{"formula": "an isolated pair of neutral In and Os atoms", "case": "lowest electronic state found, relative to the separate atoms", "xc": "scalar-relativistic MP2", "remark": "not checked against measurements; lacks spin-orbit coupling, which matters here", "pair interaction energy at an interatomic distance of 1.1 Å [eV]": 184.0, "pair interaction energy at an interatomic distance of 1.2 Å [eV]": 119.7, "pair interaction energy at an interatomic distance of 1.3 Å [eV]": 77.96, "pair interaction energy at an interatomic distance of 1.4 Å [eV]": 50.61, "pair interaction energy at an interatomic distance of 1.6 Å [eV]": 21.08, "pair interaction energy at an interatomic distance of 1.8 Å [eV]": 7.849}
{"formula": "gas-phase reaction Se(nPr)2 → SeH(nPr) + propene", "xc": "transition-state theory on ωB97M-V//PBE0-D3(BJ)", "remark": "not checked against measurements", "log10[k∞(200 °C)/s⁻¹]": -18.2, "log10[k∞(300 °C)/s⁻¹]": -12.6, "log10[k∞(400 °C)/s⁻¹]": -8.6}
{"formula": "the aqueous cleavage of the Sb-O bond of Sb(OH)2-OSb(OH)2 (a cluster model of the native oxide of a III-V compound of Sb) by H2O2 (keeping its O-O bond)", "case": "3 further explicit waters, etchant at 1 mol/L, associative path", "xc": "LC-ωPBE-D3(BJ)/SMD//B3LYP-D4", "remark": "this method missed its lab check; the change with temperature is unreliable", "log10 of the per-bond transition state theory rate in s⁻¹ at 80 °C in 1 M etchant": 0.0}
{"formula": "Mo(110) surface with a 1/2 ML (2×1) oxygen overlayer in threefold sites", "case": "Mo atom (bonded to 6 F) of intact adsorbed MoF6, surface coverage 0.89 nm⁻²", "xc": "PBEsol ΔSCF on r2SCAN+rVV10 geometries", "remark": "its lab check passed, but had no case like this; partly dissociated, with a bond stretched by over 18%; at best metastable, as a reacted form is lower; a bond of the surface opens; about the mean of a spin-split line; less sure for a transition metal in a compound", "E_B(Mo 3d5/2) (E_F = 0, calibrated to one experimental line) [eV]": 229.60, "Mo 3d5/2 binding energy shift relative to the substrate peak [eV]": 1.71}
{"formula": "clean Ru(0001)", "case": "reaction [C6H5N]H* + HfCpCl3 → [C6H5N]Hf(C5H5)Cl2* + HCl (HfCpCl3 = trichloro(cyclopentadienyl)hafnium) at a full inhibitor layer of aniline (bound by aniline → C6H6N* + ½ H2; 1.9 per nm²), at a gas pressure of 10 Pa, in a 1.57 nm² simulation cell", "xc": "transition-state theory on rev-vdW-DF2//r2SCAN+rVV10", "remark": "not checked against measurements; a higher saddle may lie on the way; from a constrained structure, not a true saddle; the true top may be higher; with estimated vibrations", "log10 of the first-order rate constant for reaction of the adsorbed species, in s⁻¹, at 250 °C": -3.4}
{"formula": "clean Al(111)", "case": "etch step XeF2(g) → F (on 1 Al) + XeF (on 1 Al) (XeF2 breaking its Xe-F bond), 1.10 nm^2 surface supercell", "xc": "RPBE//r2SCAN+rVV10", "remark": "not checked against measurements", "ΔE from the separated reactants to the product [eV]": -2.68}
{"formula": "H_i near the SiO2/4H-SiC interface, polar (0001) and (000-1) faces", "case": "1.2 Å into the amorphous SiO2 from interface 1, the Si face, (0001), of 4H-SiC against SiO2, bonded to 1 C at charge +2, bonded to 1 Si at charge -1, Fermi level at the VBM of 4H-SiC, against H2 molecules", "xc": "HSE06", "remark": "one site in one model; includes a wider rearrangement of the stack; not checked against measurements", "formation energy of the +2 charge state [eV]": -1.81, "formation energy of the -1 charge state [eV]": 2.25}
{"formula": "the reaction P2* → 2 P* on Si-terminated IrSi(011) (axes b < a < c)", "xc": "harmonic transition-state theory on RPBE//rev-vdW-DF2", "log₁₀ of the forward rate constant k_f (s⁻¹) at 200 °C": 3.6, "log₁₀ of the forward rate constant k_f (s⁻¹) at 300 °C": 5.2, "log₁₀ of the forward rate constant k_f (s⁻¹) at 400 °C": 6.3, "log10 k_b (s⁻¹ per site, unit coverages) at 300 °C": 8.6}
{"formula": "GaN(0001)–Al2O3 interface structure", "case": "O atom (bonded to 4 Al at 1.79 to 2.09 Å; 4.9 Å into the amorphous Al2O3 from the interface at the Ga face (0001) of GaN) in a stack", "xc": "HSE06 ΔSCF", "remark": "atoms' shifts narrowly missed their lab check; one small model of the interface; the glass has partly ordered", "ΔBE(O 1s) vs. the amorphous Al2O3 interior mean [eV]": 0.25}
{"formula": "wurtzite GaN with Sr on 12.5% of the cation sites and Ti on 12.5% of the cation sites", "case": "stress-free, one quasi-random Ga36Sr6Ti6N48 cell, single domain", "xc": "HSE06", "remark": "the same calculation in r2SCAN+rVV10 missed its lab check", "piezoelectric charge coefficient (d33) [pm/V]": 4.3, "piezoelectric charge coefficient (d31) [pm/V]": -1.7, "piezoelectric charge coefficient (d15) [pm/V]": -3.5, "effective d33,f of a film clamped by its substrate, along c [pm/V]": 3.06}
{"formula": "pristine TiN(100) against an amorphous SiO2 surface carrying 4.1 OH groups per nm²", "case": "initial uptake of (2,4-dimethylpentadienyl)(ethylcyclopentadienyl)ruthenium after the inhibitor butanethiol (100 Pa; a full layer wherever it stays), precursor partial pressure 10 Pa", "xc": "transition-state theory on rev-vdW-DF2//r2SCAN+rVV10 (no better than guessing on published processes)", "remark": "this method missed its lab check on sticking probabilities; first steps on ideal surfaces, not a film's selectivity; one patch of a glass that a learned potential made; the slab has a lower form; this approach missed its lab check on selectivity; uptake on SiO2 is rough; uptake on TiN(100) is rough", "orders of magnitude in uptake-rate ratio, TiN(100) over SiO2, at 250 °C": -70.6, "orders of magnitude in uptake-rate ratio, TiN(100) over SiO2, at 350 °C": -60.3}
{"formula": "Si28B6P4O75 model of BPSG with three B and two P for every 14 Si", "case": "one Cl2 molecule, at one cell's bottleneck, in a ring of 5 Si, 1 B, 1 P and 7 O atoms, centred 2.19 Å from the nearest atom of the undisturbed glass, closest contact Cl to B 2.56 Å", "xc": "r2SCAN+rVV10", "remark": "not checked against measurements; the glass is a bond-switching model", "overall permeation barrier along the optimal minimum-energy path (MEP) through the glass, referenced to the isolated gas species [eV]": 1.17, "diffusion activation energy E_D (maximum along the most favourable pathway through the glass, measured from the most stable site) [eV]": 1.61, "zero-point contribution to the permeation barrier [eV]": 0.05}
{"formula": "gas-phase reaction Ru(EtCp)(dmpd) + Si(OH)(NH2)3 → Ru(OSi(NH2)3)(dmpd) + EtCpH", "case": "second reactant: a molecular model of a silanol on nitride; surface modeled: silicon nitride; EtCpH: 1-ethylcyclopentadiene, dmpd: 2,4-dimethylpentadienyl", "xc": "PW6B95-D3(BJ)//ωB97X-D3(BJ)", "remark": "not checked against measurements; the saddle lies below the separated products; another of the model's groups binds in the highest saddle, which may lie too low; part of the path wasn't followed, so the barrier may be higher", "ΔH‡(298 K) relative to separated reactants on the singlet surface [kJ mol⁻¹]": 126.5}
{"formula": "4H-SiC (P63mc) doped with boron to 1.3×10²¹ cm⁻³ (2.78% of the silicon sites)", "case": "uncharged dopants in a regular array, each on a hexagonal site next to 4 carbon atoms, r2SCAN lattice as before doping, 3m symmetry at the dopant, SOC ignored", "xc": "LAK on r2SCAN geometries", "remark": "the same calculation in HSE06 missed its lab check; another form is close in energy, and other methods may prefer it", "conductivity effective mass along c for the undoped host with rigid bands at the same hole concentration [m_0]": 0.969, "optical mass m*_opt normal to c (undoped host, rigid bands, same hole concentration) [m_0]": 1.11}
{"formula": "sinoite (N2OSi2)", "case": "V_O-V_Si pair, charge -1, spin 1/2, about C1 symmetry, nucleus: Si with 1 O at 1.63 Å and 3 N at 1.69 to 1.76 Å, 1.69 Å from the atom with the most spin", "xc": "DD-PBE0 on HSE06 geometries", "remark": "the isotropic part lacks core polarization", "²⁹Si a_iso [MHz]": 34.0, "A_dip(²⁹Si) (A∥ = A_iso + 2A_dip) [MHz]": -2.35}
{"formula": "cubic CaF2", "case": "P_Ca defect", "xc": "HSE06", "photoluminescence linewidth at 300 K for recombination of a valence-band hole with the defect in charge state 0 [eV]": 0.99}
{"formula": "gaseous TaMe3", "case": "name: trimethyltantalum", "xc": "binary-encounter-Bethe (BEB) theory on Hartree-Fock orbitals with an ωB97M-V threshold", "remark": "not checked against measurements; Hartree-Fock's electronic state may differ from DFT's; a ground state's spin is unsure; spin-contaminated", "50 eV total electron ionisation (EI) cross-section [Å²]": 15.0, "70 eV total electron ionisation (EI) cross-section [Å²]": 15.4, "100 eV total electron ionisation (EI) cross-section [Å²]": 14.7, "200 eV total electron ionisation (EI) cross-section [Å²]": 11.3, "500 eV total electron ionisation (EI) cross-section [Å²]": 6.50, "1000 eV total electron ionisation (EI) cross-section [Å²]": 3.91}
{"formula": "formation of Pt(NH2)2Cl2(CO)2 from PtCl2(CO)2 and N2H4 by gas-phase oxidative addition", "xc": "ωB97X-D3(BJ)", "interatomic distance across the former N–N bond in the product [Å]": 2.90, "product-state N–N bond order from Mayer analysis (bond broken in the reaction)": 0.00, "length of the new platinum–nitrogen bond in the reaction product [Å]": 2.00, "MBO of the newly formed Pt–N bond in the product": 0.98, "Hirshfeld partial charge on Pt in the reaction product [e]": 0.55}
{"formula": "alpha-Ti", "sg": "P63/mmc", "case": "Ir on Ti's site", "xc": "PBEsol", "remark": "this method missed its lab check", "change in defect formation energy at -1.5% volumetric strain under hydrostatic deformation [meV]": -53, "change in defect formation energy at +1.5% volumetric strain under hydrostatic deformation [meV]": 51, "change in defect formation energy at -2% biaxial strain in the (001) plane [meV]": -83, "change in defect formation energy at +2% biaxial strain in the (001) plane [meV]": 26, "strain-induced shift in formation energy for the lowest-energy defect orientation, uniaxial stress along [100], -1% strain [meV]": -56, "strain-induced shift in formation energy for the lowest-energy defect orientation, uniaxial stress along [100], +1% strain [meV]": -71}
{"formula": "single-layer WSe2 capped with one H-MoSTe layer (S-Mo-Te, Te outermost) in AbA-BaB stacking order", "case": "stacking order: bottom → top, anions: uppercase, in-plane lattices: strained to match", "xc": "rev-vdW-DF2", "remark": "not checked against measurements", "electrostatic potential difference (vacuum above minus vacuum below) [mV]": 1342.3, "rigid-layer shear mode frequency [cm-1]": 15.8, "rigid-layer breathing mode frequency [cm-1]": 29.8}
{"formula": "dissociative attachment process e + IO2 → O⁻ + IO in the gas phase", "xc": "CCSD(T)//ωB97X-D3(BJ)", "remark": "not checked against measurements", "E_th (thermochemical, 0 K) [eV]": 1.13}
{"formula": "amorphous GeS2", "case": "one He atom, at one cell's lowest site, centred 3.29 Å from the nearest atom of the undisturbed glass, closest contact He to S 3.29 Å, at rest", "xc": "r2SCAN+rVV10", "remark": "a learned potential made the glass", "q_Bader(He) [e]": -0.01, "maximum atomic displacement of the glass [Å]": 0.03, "glass strain energy [eV]": 0.00}
{"formula": "the gas-phase dissociative electron attachment e⁻ + Mo(iPrCp) → Mo + iPrCp⁻", "xc": "PBE0-D3(BJ)//ωB97X-D3(BJ)", "remark": "not checked against measurements", "E_th (thermochemical, 0 K) [eV]": 0.49}
{"formula": "4H-SiC", "sg": "P63mc", "case": "N on C's site next to interstitial F, 4H polytype, charge +1, spin 1/2, on the quasi-cubic site of C, about Cs symmetry, nucleus: Si with 4 C at 1.87 to 1.88 Å, 3.94 Å from the atom with the most spin, mean of 2 alike", "xc": "r2SCAN on HSE06 geometries", "remark": "this charge is never the stable one; rough, as it's sensitive to the k-mesh; the isotropic part lacks core polarization", "²⁹Si a_iso [MHz]": -4.66, "A_dip(²⁹Si) (A∥ = A_iso + 2A_dip) [MHz]": -1.37}